Simulation summary

Within harmonic transition-state theory on r2SCAN+rVV10//rev-vdW-DF2, the reaction Mo(N(CH3)2)* → Mo(CH3NCH2)* + H* on Si-terminated tetragonal MoSi2(112) (remark: the same calculation in rev-vdW-DF2 missed its lab check on barriers; the barrier may be too low, as DFT didn't follow the whole path) is found to have a decadic logarithm of the forward rate coefficient in s⁻¹ at 200 °C of 8.6, a decadic logarithm of the forward rate coefficient in s⁻¹ at 300 °C of 9.3, a decadic logarithm of the forward rate coefficient in s⁻¹ at 400 °C of 9.8 and a log10 of the reverse rate constant in s⁻¹ at 300 °C, per site at unit coverages of 6.5.

W_Co in CoSi(100) (Co/Si-terminated, site depth 0.9 Å) was studied in r2SCAN+rVV10 on rescaled rev-vdW-DF2 geometries (remark: the same calculation in rev-vdW-DF2 missed its lab check on pure metals; the slab may have a lower magnetic state), where its energy of the impurity at this site relative to the same kind of site 4.3 Å deep (negative means more stable here) equals -1.08 eV.

the gas-phase dissociative electron attachment e⁻ + InBr3(py) → InBr2(py)⁻ (as loosely held pieces) + Br (py: pyridine) was studied in B2GP-PLYP-D3(BJ)//ωB97X-D3(BJ) (remark: not checked against measurements), where its thermochemical threshold Eth(0 K) equals 0.77 eV.

the gas-phase reaction SeEtCl → SeCl + Et was studied in PBE0-D3(BJ), where its ΔH_diss(298 K) of the bond equals 251.2 kJ mol⁻¹ and its molar reaction entropy Δ_rS_m at 298 K and 1 bar equals 165 J/(mol K).

Within optB88-vdW//rev-vdW-DF2, the Langmuir–Hinshelwood step cyclo[C(CHCH2)CHCHCHCHCH](a) + O(a) → cyclo[C(CHCH)CHCHCHCHCH](a) + OH(a) over Mo(110) (remark: not checked against measurements) is found to have a surface reaction energy ΔE, each adsorbate in its own cell of 0.89 eV.

the reaction AlH2(Cp)* → AlH2* + (Cp)* on Al/Ni-terminated NiAl(110) was studied in rev-vdW-DF2 (remark: this method puts whole depositions too far uphill), where its surface reaction energy ΔE, each adsorbate in its own cell equals 0.24 eV.

Within DFT (r2SCAN), the γ-line for a rigid shift of 1/3[2-1-10] on the (0001) plane of yttrium (Y) (space group P6_3/mmc) is found to have a magnitude of the slip vector of 3.682 Å.

Silicon-site tin in sinoite (disilicon dinitride oxide) (global-minimum configuration found for each charge state) was studied in DD-r2SCAN (remark: a doubtful state; not checked against measurements), where its (2-/0) thermodynamic transition level above the valence band edge equals 5.78 eV, its pressure coefficient of the (0/-2) transition level relative to the valence band maximum equals 20 meV/GPa and its pressure coefficient of EC − ε(0/-2) equals 43 meV/GPa.

Within ωB97M-V//ωB97X-D3(BJ), the gas-phase fragmentation [Zr(SH)4]⁺ → [Zr(SH)3]⁺ + SH (remark: not checked against measurements) is found to have a ΔE of dissociation at 0 K of 1.70 eV.

Within scalar-relativistic r2SCAN, an isolated neutral Be–Mo atom pair (zero of energy at infinitely separated atoms, lowest electronic state obtained) (remark: not checked against measurements) is found to have an interaction energy at a separation of 0.35 Å of 1020.5 eV, an interaction energy at a separation of 0.4 Å of 720.8 eV, an interaction energy at a separation of 0.45 Å of 520.7 eV, an interaction energy at a separation of 0.5 Å of 384.8 eV, an interaction energy at a separation of 0.6 Å of 223.1 eV and an interaction energy at a separation of 0.7 Å of 135.9 eV.

Al(CH3CH(CH2)CH3)3 adsorbed on Al-terminated θ-CuAl2(001) precovered with 15.9 Al per nm² (supercell area of 1.83 nm²) was studied in r2SCAN+rVV10//rev-vdW-DF2 (remark: the same calculation in rev-vdW-DF2 missed its lab check on clean surfaces; the surface itself rearranges; a bond is so stretched that an adsorbate may be little more than its pieces; an adsorbed state may be short-lived), where its binding energy to the surface (negative if bound) equals -1.45 eV.

Within r2SCAN+rVV10 on rescaled rev-vdW-DF2 geometries, I in place of one N atom 4.8 Å below the N-terminated ε-TaN(10-11) surface (remark: the same calculation in rev-vdW-DF2 missed its lab check on pure metals) is found to have a substitution energy (I taken from gaseous HI minus ½ H2, N returned to gaseous NH3 minus 3/2 H2) of 11.13 eV.

Oxygen-site nitrogen complexed with the aluminum vacancy in sapphire (aluminum(III) oxide) (charge -1, spin 1/2, about C1 symmetry, nucleus: Al with 5 O at 1.82 to 2.02 Å and 1 N at 2.00 Å, 2.0 Å from the atom with the most spin) was studied in PBEsol on HSE06 geometries (remark: the isotropic part lacks core polarization), where its ²⁷Al isotropic hyperfine coupling constant equals -18.4 MHz and its ²⁷Al anisotropic hyperfine constant b (A∥ = a + 2b) equals 1.50 MHz.

An H on metal at an O vacancy holding one H (charge -1; with two electrons trapped on metals) in amorphous In-Ga-Zn oxide (In:Ga:Zn = 3:1:2) was studied in DFT (r2SCAN) (remark: such values missed their lab check, which had only other elements; a learned potential made the glass; most sites may ionize in a larger cell; some sites include a lasting rearrangement of the glass; most sites are probably less stable than at charge +1), where its unsigned quadrupolar coupling C_Q of the ²H nucleus, average of 10 sites equals 0.060 MHz, its lower end of the range of ²H C_Q magnitudes at 10 sites equals 0.037 MHz, its largest absolute ²H quadrupole coupling constant C_Q among 10 sites equals 0.087 MHz, its site-to-site variation in the absolute ²H quadrupole coupling constant C_Q (1σ, 10 sites) equals 0.017 MHz, its size of the quadrupole coupling C_Q of ²H (mean over the 3 sites where it's bonded to 2 In) equals 0.051 MHz and its size of the quadrupole coupling C_Q of ²H (mean over the 3 sites where it's bonded to 1 In and 1 Zn) equals 0.071 MHz.

Within r2SCAN+rVV10, lanthanum and yttrium co-doped monoclinic Hf0.5Zr0.5O2 (P21/c) on 3.12% and 3.12% of cation sites respectively, with 1.56% of O sites vacant for charge compensation (fully relaxed, single Hf15Zr15LaYO63 SQS) (remark: not checked against measurements) is found to have a bulk modulus K (VRH) of 168 GPa and a G_VRH of 92 GPa.

A top Al atom (originally bonded to 5 F) carrying 2 acac (the surface has 2 F fewer) on (11-20) surface of α-AlF3 (1.39 nm² supercell) was studied in r2SCAN+rVV10 (remark: a state may be metastable), where its q_Bader(Al) equals 2.66 e, its summed ligand Bader charge equals -1.67 e, its outward displacement Δz of the aluminum atom equals 0.16 Å, its d_min(Al–surface) equals 1.82 Å and its remaining surface coordination of the Al atom, ligands excluded equals 4.

Within ωB97M-V//ωB97X-D3(BJ), the dissociation of GaCl(OH) into Ga(OH) and Cl in the gas phase (remark: not checked against measurements) is found to have a ΔE_diss(0 K) of 2.07 eV.

Within optB88-vdW//r2SCAN+rVV10, the reaction MoO2Cl2 → MoO2Cl* + Cl* at a full inhibitor layer of acetic acid (bound by AcOH → C2H3O2* + ½ H2; 7.4 per nm²), less one molecule per cell, on clean W(110) surface (surface cell area 1.48 nm²) (remark: not checked against measurements; an unconfirmed saddle; the inhibitors move aside, over an unknown barrier) is found to have a ΔE‡ relative to the separated reactants of 0.40 eV and an Ea from the adsorbed state of 1.59 eV.

Within ωB97M-V//PBE0-D3(BJ), the gas-phase reaction Ir(EtCp)(cod) → IrH(cod) + cyclo[C(CHCH3)CHCHCHCH] (cod: 1,5-cyclooctadiene) (remark: not checked against measurements) is found to have a molar enthalpy of reaction at 298 K of 359.1 kJ mol⁻¹.

Within r2SCAN on HSE06 geometries, oxygen-site nitrogen in hafnon (hafnium(IV) silicate) (Q = +3, S = 1, ~C1) (remark: this charge is never the stable one; a lower, rearranged state exists) is found to have a total spin population on the Hf atoms of 0.02 electrons, a total spin population on the N atoms of 1.48 electrons, a total spin population on the O atoms of 0.49 electrons and a total spin population on the Si atoms of 0.02 electrons.

Within PBE0-D3(BJ), the gas-phase reaction MgF2 → MgF + F is found to have a Mg-L bond length in the reactant (L = leaving ligand, bound through F) of 1.747 Å, a total bond order to the leaving ligand (Wiberg-Mayer analysis) of 0.24, a relaxed force constant of the cleaved bond, before cleavage of 345 N/m, a q_Bader(leaving ligand) in the reactant of -0.89 e and an electronic bond dissociation energy without fragment relaxation of 559 kJ mol⁻¹.

Within B2GP-PLYP-D3(BJ)//ωB97X-D3(BJ), the gas-phase dissociative ionization e⁻ + dmbd → CH3CCH2⁺ + CH3CCH2 + 2 e⁻ (parent molecule: 2,3-dimethyl-1,3-butadiene) (remark: this method's mean absolute error is over its lab check's limit) is found to have a thermochemical threshold Eth(0 K) of 12.06 eV.

polar Pca2₁ Hf0.5Zr0.5O2 containing Sc on 18.8% of cation sites together with compensating O-site vacancies on 4.69% of O sites (stress-free, one Hf13Zr13Sc6O61 SQS, monodomain, 1 = long axis, 3 = polarization direction with fluorite as the nonpolar reference) was studied in hybrid DFT (HSE06) (remark: not checked against measurements; the polar phase is strongly distorted; a more distorted form of the stress-free polar phase is lower; uncertain, as one strain is very soft), where its d31 piezoelectric coefficient equals 23.6 pm/V, its d32 piezoelectric coefficient equals -9.1 pm/V, its d15 piezoelectric coefficient equals 27.1 pm/V and its d24 piezoelectric coefficient equals 33.3 pm/V.

the gas-phase dissociative electron attachment e⁻ + Au(N2) → Au⁻ + N2 was studied in PBE0-D3(BJ)//ωB97X-D3(BJ) (remark: not checked against measurements), where its thermochemical threshold Eth(0 K) equals -2.02 eV.

A Zn atom (bonded to 4 O; 2.68 Å from the defect) at an O vacancy (charge +2; the missing O was bonded to 1 In, 1 Ga and 2 Zn; nearest metals Zn at 1.9 Å, Ga at 2.0 Å, In at 2.0 Å, Zn at 2.7 Å and Zn at 3.7 Å) in amorphous phase of In-Ga-Zn-O with 2:1:1 cation stoichiometry was studied in DFT (r2SCAN) (remark: such values missed their lab check; a learned potential made the glass; includes a lasting rearrangement of the glass; the sign means little, as η is near 1), where its C_Q(⁶⁷Zn) equals 20.6 MHz and its quadrupolar asymmetry parameter ηQ equals 0.93.

polar Pca2₁ HfO2 containing Ca on 6.25% of cation sites together with compensating O-site vacancies on 3.12% of O sites (one Hf30Ca2O62 quasi-random supercell as a single-domain (111) film, equibiaxial strain of +2%, Voigt axes set with 1 on the long axis and 3 on the polarization vector counted from the fluorite structure) was studied in DFT (PBEsol) (remark: not checked against measurements), where its elastic stiffness C11 equals 275 GPa, its elastic stiffness C22 equals 349 GPa, its elastic stiffness C33 equals 358 GPa, its elastic stiffness C23 equals 113 GPa, its elastic stiffness C13 equals 84 GPa and its elastic stiffness C12 equals 108 GPa.

An ordered monolayer of the phosphonic acid C18H39O3P (R-PO(OH)2 → RPO3H* + H*, R = octadecyl, H* on a surface anion) on bare monoclinic WO3(001) (1.84 molecules per nm², 1 per cell) was studied in optB88-vdW on rev-vdW-DF2 geometries (remark: not checked against measurements; protons moved, so the layer isn't quite the equation's product), where its ΔE_rxn per molecule (vs uncoated surface + gas, negative if favourable) equals -3.98 eV.

GaN (wurtzite), La content 4.17% of cation sites (fully relaxed, single Ga46La2N48 SQS) was studied in DFT-LDA (remark: not checked against measurements), where its clamped static relative permittivity perpendicular to the c axis equals 10.56 and its εzz (static, z ∥ c) at constant strain equals 11.67.

The germanium vacancy complexed with an oxygen interstitial in zinc-blende SiGe (an ordered alloy, charge 0, atom: Ge with 4 Si at 2.42 to 2.53 Å, 3.6 Å from the defect) was studied in HSE06 ΔSCF on r2SCAN geometries (remark: such values missed their lab check; one k-point can split like atoms by about 0.3 eV), where its Ge 2p core-level shift (CLS) referenced to the ideal bulk crystal equals 0.08 eV.

Within PBEsol on r2SCAN geometries, an extra Mo atom in amorphous W2C (relaxed from the largest voids, mean over sites) (remark: the same calculation in r2SCAN missed its lab check; a learned potential made the glass; single hops understate the barrier to diffusion) is found to have a single-hop diffusion barrier, easiest hop of 2.59 eV and an insertion energy at the transition state of the easiest hop, with respect to bulk Mo of 3.23 eV.

Within DFT (PBEsol), titanium-site zirconium in C54 titanium disilicide (remark: not checked against measurements) is found to have a lowest eigenvalue of the elastic dipole tensor (positive for lattice expansion) of 6.2 eV, a second-largest principal component of the elastic dipole tensor (positive if the defect expands the lattice) of 7.8 eV and a maximum eigenvalue of the elastic dipole tensor Pij (positive = expansive) of 8.3 eV.

Cu solute in tungsten silicide (WSi2) (space group I4/mmm) (Δμi ≤ 0 and vacancy E_f ≥ 0 as the only bounds on the rich limits, no limits from other compounds) was studied in PBEsol on r2SCAN geometries (remark: the same calculation in r2SCAN missed its lab check; may not be converged with the cell's size; this route is in doubt), where its equilibrium activation energy Q for diffusion via W vacancies in the W-rich limit, measured from its lowest-energy site equals 12.02 eV, its activation energy for Si-vacancy-mediated diffusion at equilibrium under W-rich conditions, referenced to the most stable site equals 2.72 eV, its activation energy for W-vacancy-mediated diffusion at equilibrium under Si-rich conditions, referenced to the most stable site equals 8.67 eV and its equilibrium activation energy Q for diffusion via Si vacancies in the Si-rich limit, measured from its lowest-energy site equals 3.39 eV.